DFT results

Calculations on a (001) slab of ScBN2 [C2/m] (9.8 Å slab) with PBE yield a surface energy per unit area of 0.46 J m-2.
Calculations on a (010) slab of HfTiN [Pmn2_1] (10.3 Å slab) with PBE (remark: doubtful: it includes the strain energy of another functional's geometry) yield a surface energy per unit area of 2.64 J m-2.
Calculations on the (110) surface of tetragonal SiS2 [I-42d] (5.7 Å film) with r²SCAN yield a surface energy per unit area of 0.67 J m-2.
Calculations on a (11-20) slab of ordered InP0.5As0.5 [P3m1] (6.3 Å slab) with PBE (remark: doubtful: it includes the strain energy of another functional's geometry) yield a surface energy per unit area of 0.48 J m-2.
Calculations on the (101) surface of FeSn2 [I4/mcm] (4.1 Å film) with r²SCAN (remark: not the ground state; doubtful: it includes the strain energy of another functional's geometry) yield a surface energy per unit area of 0.69 J m-2.
With PBEsol, we obtain for a (100) slab of CaSb2 (calcium diantimonide) [Cmcm] (9.1 Å slab) a surface energy per unit area of 0.76 J m-2.
With revPBE, we obtain for a (001) slab of rutile-type molybdenum(IV) oxide (5.4 Å slab) (remark: doubtful: it includes the strain energy of another functional's geometry) a surface energy per unit area of 0.93 J m-2.
With r²SCAN, we obtain for a (001) slab of rock-salt zirconium mononitride (13.7 Å slab) a surface energy per unit area of 1.55 J m-2.
Calculations on a (100) slab of Pt3Pd2 [C2/m] (4.0 Å slab) with vdW-DF-C09 (remark: doubtful: it includes the strain energy of another functional's geometry) yield a surface energy per unit area of 2.26 J m-2.
Calculations on a (11-20) slab of AuCu [P-6m2] (7.1 Å slab) with MACE-MPA-0 (machine-learned potential) yield a surface energy per unit area of 0.88 J m-2.
With LDA, we obtain for the (11-20) surface of Mg2STe [P3m1] (10.7 Å film) (remark: doubtful: it includes the strain energy of another functional's geometry) a surface energy per unit area of 0.46 J m-2.
Calculations on the (110) surface of orthorhombic NiGe [Pnma] (8.7 Å film) with PET-OMat-S (machine-learned potential) yield a surface energy per unit area of 1.39 J m-2.
Calculations on the (11-20) surface of PbCdTe2 [R-3m] (8.8 Å film) with PBE (remark: doubtful: it includes the strain energy of another functional's geometry) yield a surface energy per unit area of 0.13 J m-2.
Calculations on a (11-20) slab of Ca2N (calcium subnitride) [R-3m] (3.6 Å slab) with r²SCAN (remark: doubtful: it includes the strain energy of another functional's geometry) yield a surface energy per unit area of 0.71 J m-2.
With PBEsol, we obtain for a (11-20) slab of GaAl4P3As2 [R3m] (5.9 Å slab) a surface energy per unit area of 0.93 J m-2.
With PBEsol, we obtain for a (111) slab of body-centered cubic tantalum metal (7.6 Å slab) a surface energy per unit area of 3.04 J m-2. Experiment gives Ta (Im-3m) a mean surface energy of 2.5 J/m² (solid at melting point).
Calculations on the (001) surface of Sc4InN5 [I4/m] (6.8 Å film) with r2SCAN+rVV10 (remark: doubtful: it includes the strain energy of another functional's geometry) yield a surface energy per unit area of 1.47 J m-2.
Calculations on the (11-20) surface of NbP [P-6m2] (8.2 Å film) with LDA (remark: doubtful: it includes the strain energy of another functional's geometry) yield a surface energy per unit area of 2.72 J m-2.
Calculations on a (010) slab of SnGe2STe2 [Cm] (8.4 Å slab) with PET-MAD-S 1.6 (machine-learned potential) yield a surface energy per unit area of 0.28 J m-2.
With MACE-MPA-0 (machine-learned potential), we obtain for a (010) slab of MnPd4Zn [P2_1/m] (8.3 Å slab) (remark: not the ground state) a surface energy per unit area of 1.44 J m-2.
With PBEsol, we obtain for a (11-20) slab of GaAl2Sb3 [P3m1] (8.8 Å slab) (remark: doubtful: it includes the strain energy of another functional's geometry) a surface energy per unit area of 0.61 J m-2.
With rigid-ion Morse (force field), we obtain for a (100) slab of ordered Mg0.5Zn0.5O [Pmn2_1] (5.0 Å slab) a surface energy per unit area of 1.28 J m-2.
Calculations on the (11-20) surface of CsRbH2 [R-3m] (8.8 Å film) with WC (remark: doubtful: it includes the strain energy of another functional's geometry) yield a surface energy per unit area of 0.21 J m-2.
With PBEsol, we obtain for a (010) slab of B33 ZrNi (9.9 Å slab) a surface energy per unit area of 1.74 J m-2.